Computed values

A neutral Au-on-Cs antisite in Cs2AuBi in Cmcm (32-atom cell, from the pure elements) was studied in SevenNet-0 (machine-learned potential), where its defect formation energy equals 0.46 eV.
AuPt3 in P4/mmm, tetragonal was studied in PBEsol, where its theoretical electronic band gap equals 0.00 eV.
Within r²SCAN, Cu2IrNi in P4mm, tetragonal is found to have a V/N of 12.0 Å^3/atom.
Within HSE06, the FeIr2Ti3(101) surface in P4/mmm, tetragonal (11.2 Å thick) is found to have a work function of 3.40 eV.
Within PBEsol, LaBiO3 in R-3 is found to have a theoretical widest DOS gap near the Fermi level EF of 2.652 eV and a theoretical highest occupied to lowest unoccupied eigenvalue gap of 2.652 eV.
Within r²SCAN, neutral Sc on the Y site (site 1 of 2) in La12ScY3 in P4/mmm, tetragonal (32 atoms per supercell) is found to have a DOS within ~0.4 eV of EF of 1.435 states/eV per atom.
Within vdW-DF2, a freestanding sheet of Hf2PtSe3Te3 in Cm, monoclinic (1 ML) (remark: doubtful: it includes the strain energy of another functional's geometry) is found to have a ΔHf of -0.66 eV per atom.
The (101) surface of Ca5Zn4Ga in P4/mmm (14.2 Å film) was studied in r²SCAN, where its DOS within ~0.2 eV of EF equals 0.633 states/eV per atom.
Within HSE06, Zn substituting for In in In3Pd2Sc3 in P-62m, hexagonal (substituted fraction x = 1/9) (remark: doubtful: the average over energy may be far from the value at the Fermi level itself, and can even change the other way) is found to have a DOS within ~0.4 eV of EF of 0.471 states/eV per atom.
A neutral N interstitial in AsPdY in P4/nmm, tetragonal (24 atoms per supercell) was studied in r2SCAN+SOC, where its DOS within ~0.4 eV of EF equals 0.304 states/eV per atom.
Bi4La3Pt3 in I-43d, cubic was studied in LAK, where its DOS within ~0.4 eV of EF equals 0.806 states/eV per atom.
the Al2In3P3Sb2(010) surface in Cm, monoclinic (6.3 Å thick) was studied in PBEsol+D3(BJ), where its electron affinity χ equals 4.62 eV.